{"formula": "Sr6SeS5", "sg": "C2/m", "case": "at 600 K", "xc": "r2SCAN+rVV10", "50% thermal conductivity accumulation frequency [cm-1]": 53, "90% thermal conductivity accumulation frequency [cm-1]": 116}
{"formula": "rubidium magnesium antimonide RbMg4Sb3", "sg": "P4/mmm", "case": "at 300 K", "xc": "r2SCAN+rVV10", "50% thermal conductivity accumulation frequency [cm-1]": 48, "90% thermal conductivity accumulation frequency [cm-1]": 227}
{"formula": "Ho(SeO3)F", "sg": "P21/c", "case": "at 300 K", "xc": "r²SCAN", "50% thermal conductivity accumulation frequency [cm-1]": 50, "90% thermal conductivity accumulation frequency [cm-1]": 146}
{"formula": "zinc arsenate", "sg": "P21/c", "case": "at 300 K", "xc": "r²SCAN", "50% thermal conductivity accumulation frequency [cm-1]": 41, "90% thermal conductivity accumulation frequency [cm-1]": 206}
{"formula": "barium zinc hafnium sulfide Ba2ZnHfS5", "sg": "Cmc21", "case": "at 300 K", "xc": "r2SCAN+rVV10", "50% thermal conductivity accumulation frequency [cm-1]": 37, "90% thermal conductivity accumulation frequency [cm-1]": 98}
{"formula": "Pd3As2S8", "sg": "P-3m1", "case": "at 600 K", "xc": "r2SCAN+rVV10", "50% thermal conductivity accumulation frequency [cm-1]": 27, "90% thermal conductivity accumulation frequency [cm-1]": 115}
{"formula": "silicon ditelluride", "sg": "I-42d", "case": "at 600 K", "xc": "r2SCAN+rVV10", "50% thermal conductivity accumulation frequency [cm-1]": 35, "90% thermal conductivity accumulation frequency [cm-1]": 104}
{"formula": "Ag2Ga2GeO6", "sg": "C2/m", "case": "at 600 K", "xc": "r²SCAN", "50% thermal conductivity accumulation frequency [cm-1]": 64, "90% thermal conductivity accumulation frequency [cm-1]": 225}
{"formula": "barium hafnium oxide Ba4Hf3O10", "sg": "I4/mmm", "case": "at 600 K", "xc": "r²SCAN", "50% thermal conductivity accumulation frequency [cm-1]": 69, "90% thermal conductivity accumulation frequency [cm-1]": 317}
{"formula": "Mg2FePtO6", "sg": "R3", "case": "at 300 K", "xc": "r2SCAN+U", "50% thermal conductivity accumulation frequency [cm-1]": 70, "90% thermal conductivity accumulation frequency [cm-1]": 142}
{"formula": "Dy2Tc2O7", "sg": "Fd-3m", "case": "at 300 K", "xc": "r²SCAN", "50% thermal conductivity accumulation frequency [cm-1]": 51, "90% thermal conductivity accumulation frequency [cm-1]": 190}
{"formula": "calcium aluminum antimonide Ca5Al2Sb6", "sg": "Pbam", "case": "at 600 K", "xc": "r2SCAN+rVV10", "50% thermal conductivity accumulation frequency [cm-1]": 40, "90% thermal conductivity accumulation frequency [cm-1]": 92}
{"formula": "silver zinc aluminum oxide AgZn2AlO4", "sg": "I-42m", "case": "at 300 K", "xc": "r²SCAN", "50% thermal conductivity accumulation frequency [cm-1]": 72, "90% thermal conductivity accumulation frequency [cm-1]": 170}
{"formula": "CmCl3", "sg": "P63/m", "case": "at 600 K", "xc": "r²SCAN", "50% thermal conductivity accumulation frequency [cm-1]": 37, "90% thermal conductivity accumulation frequency [cm-1]": 161}
{"formula": "lutetium oxyiodide", "sg": "P4/nmm", "case": "at 600 K", "xc": "r2SCAN+rVV10", "50% thermal conductivity accumulation frequency [cm-1]": 62, "90% thermal conductivity accumulation frequency [cm-1]": 446}
{"formula": "Zr3GeO8", "sg": "I-42m", "case": "at 600 K", "xc": "r²SCAN", "50% thermal conductivity accumulation frequency [cm-1]": 94, "90% thermal conductivity accumulation frequency [cm-1]": 359}